DFT results

| Formula | Symmetry | System | Functional | Remark | Result |
|---|---|---|---|---|---|
| LuCd2 | P6/mmm | - | HSE06 | not checked against measurements; the lattice has imaginary phonons at 295 K in one or more functionals | ρ₀λ product along a (constant mean free path approximation) 13.0 ×10⁻¹⁶ Ω m²; ρ₀λ product along c (constant mean free path approximation) 7.72 ×10⁻¹⁶ Ω m²; product of bulk resistivity and electron mean free path, averaged over current directions, with constant mean free path 10.6 ×10⁻¹⁶ Ω m² |
| LaB6 | Pm-3m | r2SCAN structure | LAK | - | ρ₀λ figure of merit in the constant-mean-free-path approximation 16.3 ×10⁻¹⁶ Ω m² |
| ZrReSi | P-62m | r2SCAN structure | LAK | - | ρ₀λ product along a (constant mean free path approximation) 62.2 ×10⁻¹⁶ Ω m²; ρ₀λ product along c (constant mean free path approximation) 20.7 ×10⁻¹⁶ Ω m²; resistivity times electron mean free path (same λ for all states, from the directional mean of the conductivity) 37.3 ×10⁻¹⁶ Ω m² |
| Li7Pb2 | P-3m1 | r2SCAN structure | r²SCAN+SOC | - | ρ₀λ product along a (constant mean free path approximation) 23.5 ×10⁻¹⁶ Ω m²; ρ₀λ product along c (constant mean free path approximation) 54.4 ×10⁻¹⁶ Ω m²; resistivity times electron mean free path (same λ for all states, from the directional mean of the conductivity) 29.0 ×10⁻¹⁶ Ω m² |
| ZrGa2-type Al2Ti | - | with the a axis shorter than b | r²SCAN+SOC | not checked against measurements | ρ₀λ product along a (constant mean free path approximation) 14.6 ×10⁻¹⁶ Ω m²; product of bulk resistivity and electron mean free path for current along b, with constant mean free path 19.7 ×10⁻¹⁶ Ω m²; ρ₀λ product along c (constant mean free path approximation) 24.7 ×10⁻¹⁶ Ω m²; product of bulk resistivity and electron mean free path, averaged over current directions, with constant mean free path 18.8 ×10⁻¹⁶ Ω m² |
| AuBe5-type ZrCu5 | - | r2SCAN structure | HSE06 | - | ρ₀λ figure of merit in the constant-mean-free-path approximation 11.0 ×10⁻¹⁶ Ω m² |
| Hf2Ni2Sn | P4/mbm | r2SCAN structure | r²SCAN+SOC | - | ρ₀λ product along a (constant mean free path approximation) 40.8 ×10⁻¹⁶ Ω m²; ρ₀λ product along c (constant mean free path approximation) 8.00 ×10⁻¹⁶ Ω m²; resistivity times electron mean free path (same λ for all states, from the directional mean of the conductivity) 17.2 ×10⁻¹⁶ Ω m² |
| D8m W5Si3 | - | - | RPBE | not checked against measurements | ρ₀λ product along a (constant mean free path approximation) 15.1 ×10⁻¹⁶ Ω m²; ρ₀λ product along c (constant mean free path approximation) 17.4 ×10⁻¹⁶ Ω m²; product of bulk resistivity and electron mean free path, averaged over current directions, with constant mean free path 15.8 ×10⁻¹⁶ Ω m² |
| HfSn | P213 | r2SCAN structure | r²SCAN | the lattice has imaginary phonons at 295 K in one or more functionals | ρ₀λ figure of merit in the constant-mean-free-path approximation 15.6 ×10⁻¹⁶ Ω m² |
| SrCd2Ga2 | I4/mmm | r2SCAN structure | PBEsol | - | ρ₀λ product along a (constant mean free path approximation) 17.3 ×10⁻¹⁶ Ω m²; ρ₀λ product along c (constant mean free path approximation) 11.0 ×10⁻¹⁶ Ω m²; resistivity times electron mean free path (same λ for all states, from the directional mean of the conductivity) 14.5 ×10⁻¹⁶ Ω m² |
| LuGe2 | Cmcm | r2SCAN structure, axes c < a < b | LAK | - | ρ₀λ product along a (constant mean free path approximation) 12.1 ×10⁻¹⁶ Ω m²; product of bulk resistivity and electron mean free path for current along b, with constant mean free path 22.8 ×10⁻¹⁶ Ω m²; ρ₀λ product along c (constant mean free path approximation) 9.60 ×10⁻¹⁶ Ω m²; resistivity times electron mean free path (same λ for all states, from the directional mean of the conductivity) 13.0 ×10⁻¹⁶ Ω m² |
| Ni2B | I4/mcm | - | r²SCAN | not checked against measurements | ρ₀λ product along a (constant mean free path approximation) 9.21 ×10⁻¹⁶ Ω m²; ρ₀λ product along c (constant mean free path approximation) 5.85 ×10⁻¹⁶ Ω m²; product of bulk resistivity and electron mean free path, averaged over current directions, with constant mean free path 7.73 ×10⁻¹⁶ Ω m² |
| Ba2Cu3P4 | Ibam | r2SCAN structure, axes c < a < b | r²SCAN | - | ρ₀λ product along a (constant mean free path approximation) 23.6 ×10⁻¹⁶ Ω m²; product of bulk resistivity and electron mean free path for current along b, with constant mean free path 39.2 ×10⁻¹⁶ Ω m²; ρ₀λ product along c (constant mean free path approximation) 29.1 ×10⁻¹⁶ Ω m²; resistivity times electron mean free path (same λ for all states, from the directional mean of the conductivity) 29.4 ×10⁻¹⁶ Ω m² |
| B2 TiRh | Pm-3m | - | TASK | not checked against measurements; the lattice has imaginary phonons at 295 K in one or more functionals | ρ₀λ figure of merit in the constant-mean-free-path approximation 5.36 ×10⁻¹⁶ Ω m² |
| NiCuSb2 | P-3m1 | r2SCAN structure | r²SCAN+SOC | - | ρ₀λ product along a (constant mean free path approximation) 10.5 ×10⁻¹⁶ Ω m²; ρ₀λ product along c (constant mean free path approximation) 16.1 ×10⁻¹⁶ Ω m²; resistivity times electron mean free path (same λ for all states, from the directional mean of the conductivity) 11.9 ×10⁻¹⁶ Ω m² |
| Rb | Im-3m | r2SCAN structure | r²SCAN | - | ρ₀λ figure of merit in the constant-mean-free-path approximation 26.4 ×10⁻¹⁶ Ω m² |
| CaCu2Ge2 | I4/mmm | r2SCAN structure | PBEsol | - | ρ₀λ product along a (constant mean free path approximation) 14.7 ×10⁻¹⁶ Ω m²; ρ₀λ product along c (constant mean free path approximation) 9.30 ×10⁻¹⁶ Ω m²; resistivity times electron mean free path (same λ for all states, from the directional mean of the conductivity) 12.3 ×10⁻¹⁶ Ω m² |
| orthorhombic IrSi | - | - | HSE06 | not checked against measurements; the lattice has imaginary phonons at 295 K in one or more functionals | ρ₀λ product along a (constant mean free path approximation) 84.8 ×10⁻¹⁶ Ω m²; product of bulk resistivity and electron mean free path for current along b, with constant mean free path 8.35 ×10⁻¹⁶ Ω m²; ρ₀λ product along c (constant mean free path approximation) 26.6 ×10⁻¹⁶ Ω m²; product of bulk resistivity and electron mean free path, averaged over current directions, with constant mean free path 17.7 ×10⁻¹⁶ Ω m² |
| MgNi2Sn | Fm-3m | r2SCAN structure | HSE06 | - | ρ₀λ figure of merit in the constant-mean-free-path approximation 8.19 ×10⁻¹⁶ Ω m² |
| hcp Sr | P63/mmc | r2SCAN structure | LAK | - | ρ₀λ product along a (constant mean free path approximation) 35.6 ×10⁻¹⁶ Ω m²; ρ₀λ product along c (constant mean free path approximation) 21.8 ×10⁻¹⁶ Ω m²; resistivity times electron mean free path (same λ for all states, from the directional mean of the conductivity) 29.4 ×10⁻¹⁶ Ω m² |
| CaCdGe | P-62m | r2SCAN structure | r²SCAN+SOC | its Fermi surface is small, so slight doping could change this greatly | ρ₀λ product along a (constant mean free path approximation) 337 ×10⁻¹⁶ Ω m²; ρ₀λ product along c (constant mean free path approximation) 215 ×10⁻¹⁶ Ω m²; resistivity times electron mean free path (same λ for all states, from the directional mean of the conductivity) 283 ×10⁻¹⁶ Ω m² |
| D019 WIr3 | P63/mmc | r2SCAN structure | r²SCAN | - | ρ₀λ product along a (constant mean free path approximation) 11.5 ×10⁻¹⁶ Ω m²; ρ₀λ product along c (constant mean free path approximation) 8.68 ×10⁻¹⁶ Ω m²; resistivity times electron mean free path (same λ for all states, from the directional mean of the conductivity) 10.4 ×10⁻¹⁶ Ω m² |
| HfBe2 | P6/mmm | r2SCAN structure | HSE06 | the lattice has imaginary phonons at 295 K in one or more functionals | ρ₀λ product along a (constant mean free path approximation) 10.3 ×10⁻¹⁶ Ω m²; ρ₀λ product along c (constant mean free path approximation) 7.40 ×10⁻¹⁶ Ω m²; resistivity times electron mean free path (same λ for all states, from the directional mean of the conductivity) 9.09 ×10⁻¹⁶ Ω m² |
| Sr2Pb3 | P4/mbm | r2SCAN structure | PBEsol | - | ρ₀λ product along a (constant mean free path approximation) 21.5 ×10⁻¹⁶ Ω m²; ρ₀λ product along c (constant mean free path approximation) 22.2 ×10⁻¹⁶ Ω m²; resistivity times electron mean free path (same λ for all states, from the directional mean of the conductivity) 21.7 ×10⁻¹⁶ Ω m² |